rhombohedral Al2NP (11-20) (R3m), 3.4 Å film by PW91 -> calculated band gap 2.7 eV